| Crystal | Symmetry | System | Theory | Remark | Theoretical band gap [eV] |
|---|---|---|---|---|---|
| Zr6Ge2N | P-31m, no. 162 | - | DFT-LDA | - | 0.00 |
| caesium manganese bromide | P63/mmc, no. 194 | -2% biaxial strain in the (0001) plane | HSE06 hybrid DFT | not the ground state | 3.47 |